Calculations on 2H-aluminium phosphide ((0001)-plane biaxial strain: -0.8%) with AM05 yield a total energy per atom referenced to zero strain of 1.557 meV/atom and an average in-plane stress (tensile positive) of -1.539 GPa. With SevenNet-l3i5 (machine-learned potential), we obtain for trigonal In2CuAgNi2 (#156) ((11-20) in-plane biaxial strain of -3%, no out-of-plane cell relaxation) a total energy per atom referenced to zero strain of 22.42 meV/atom and an average in-plane stress (tensile positive) of -8.303 GPa. Calculations on tetragonal Ga2Te5 (digallium pentatelluride) (#87) (+2.4% uniaxial deformation along [001], cell otherwise fixed) with r2SCAN meta-GGA yield a total energy per atom referenced to zero strain of 3.641 meV/atom and an axial stress under uniaxial loading (tensile positive) of 1.469 GPa. Calculations on wurtzite cadmium selenide (#186) ((10-10)-plane biaxial strain: +2%) with mBEEF yield a total energy per atom referenced to zero strain of 4.312 meV/atom and an average in-plane stress (tensile positive) of 1.385 GPa. With EAM (force field), we obtain for B19 TiAu (Pmma) (+1% biaxial strain in the (001) plane) a total energy per atom referenced to zero strain of 1.523 meV/atom and an average in-plane stress (tensile positive) of 1.332 GPa. Calculations on D022 Ni3V (#139) (uniaxial strain ε = +0.8% along [001]) with MEAM (force field) yield a total energy per atom referenced to zero strain of 0.623 meV/atom and an axial stress under uniaxial loading (tensile positive) of 2.135 GPa. With HSEsol, we obtain for HgTe (F-43m) (+2% uniaxial strain along [111], other dimensions held) a total energy per atom referenced to zero strain of 3.081 meV/atom and an axial stress under uniaxial loading (tensile positive) of 1.509 GPa. Calculations on trigonal Zn2HgTe3 (#156) (shear strain of +3.6% between the [1-100] and [11-20] directions) with r2SCAN meta-GGA yield a total energy per atom referenced to zero strain of 2.747 meV/atom and a shear stress of 0.794 GPa. With EAM (force field), we obtain for cubic Ag3Pt (#221) (+2% uniaxial deformation along [001], cell otherwise fixed) a total energy per atom referenced to zero strain of 3.193 meV/atom and an axial stress under uniaxial loading (tensile positive) of 3.070 GPa. Calculations on cubic VFe (#221) ((001) in-plane biaxial strain of -3%, no out-of-plane cell relaxation) with DFT-LDA (remark: doubtful) yield a total energy per atom referenced to zero strain of 36.88 meV/atom. With DFT (PBEsol), we obtain for rhombohedral Al3Ga2PSb4 (#160) (shear strain of +1.5% between the [0001] and [11-20] directions) a total energy per atom referenced to zero strain of 0.534 meV/atom and a shear stress of 0.422 GPa. Calculations on rhombohedral Al2In2P3As (#160) ((0001)-plane biaxial strain: +1.5%) with PET-OMAD-S (machine-learned potential) yield a total energy per atom referenced to zero strain of 4.584 meV/atom and an average in-plane stress (tensile positive) of 2.043 GPa.